DFT results

* In3SbTe2 [I4/mmm]: r²SCAN+rVV10 mean Bader charge (In) 0.63 e, mean Bader charge (Sb) -0.52 e, mean Bader charge (Te) -0.68 e
* orthorhombic Ca-Au-Zn compound Ca$_{2}$Au$_{4}$Zn$_{5}$ [Fmmm]: r²SCAN states at the Fermi level 0.47 per eV per atom
* monoclinic AcRe$_{2}$O$_{8}$Br [C2/m]: r²SCAN electron mass (along b) 1.2 m_e, electron mass (at 4° from a) 1.3 m_e, electron mass (at 4° from the normal to the ab plane) 5.2 m_e
* Tl2AgNpBr8 [P2/m]: r²SCAN+U electrons per atom (filled shells, Tl 6s) 1.9, band centre from the Fermi level (filled shells, Tl 6s) -3.71 eV, electrons per atom (filled shells, Tl 6p) 0.9, electrons per atom (filled shells, Ag 4d) 9.7, band centre from the Fermi level (filled shells, Ag 4d) -2.90 eV, electrons per atom (filled shells, Np 6d) 2.2
* tetragonal Pd-Pt-Cu compound Pd$_{3}$Pt$_{2}$Cu [P4/mmm]: r²SCAN (remark: metallic, and in good metals electrons carry most of the heat) bulk over shear modulus 3.36, longitudinal sound speed 4.43 km/s, transverse sound speed 2.04 km/s, mean sound speed 2.30 km/s, Debye temperature 281 K, minimum lattice thermal conductivity 0.80 W/(m K)
* TlH2AsO4 [Fdd2]: r²SCAN nearest neighbours (H–O) 1.03 Å, nearest neighbours (As–O) 1.67 Å, nearest neighbours (Tl–O) 2.84 Å
* SrCuZnGe2 [I-4m2]: r²SCAN reflectance (450 nm) 50 %, reflectance (550 nm) 46 %, reflectance (633 nm) 42 %, reflectance (650 nm) 42 %
* tetragonal Sr$_{2}$LaInO (strontium lanthanum indium oxide) [P4/mmm]: r²SCAN+rVV10 mean Bader basin volume (Sr) 20.3 Å³, mean Bader basin volume (La) 27.2 Å³, mean Bader basin volume (In) 51.7 Å³, mean Bader basin volume (O) 15.3 Å³
* Hf2ZrPtAu2Al3 [Amm2]: r²SCAN states at Fermi level with spin-orbit coupling 0.30 per eV per atom
* monoclinic Rh-In compound Rh$_{2}$In$_{9}$ [P2$_{1}$/c]: r²SCAN electrons per atom (filled shells, Rh 4d) 8.5, band centre from the Fermi level (filled shells, Rh 4d) -2.70 eV, electrons per atom (filled shells, In 5s) 1.1, band centre from the Fermi level (filled shells, In 5s) -5.48 eV, electrons per atom (filled shells, In 5p) 1.9, band centre from the Fermi level (filled shells, In 5p) -3.72 eV
* La2Fe3 [P-3m1]: r²SCAN+rVV10 (remark: metallic, and in good metals electrons carry most of the heat) bulk over shear modulus 1.98, longitudinal sound speed 2.93 km/s, transverse sound speed 1.61 km/s, mean sound speed 1.80 km/s, Debye temperature 189 K, minimum lattice thermal conductivity 0.43 W/(m K)
* tetragonal YPt$_{7}$Sn$_{2}$Ge$_{2}$ (yttrium platinum tin germanide) [I4/mmm]: r²SCAN nearest neighbours (Pt–Ge) 2.43 Å, nearest neighbours (Pt–Sn) 2.75 Å, nearest neighbours (Y–Pt) 2.77 Å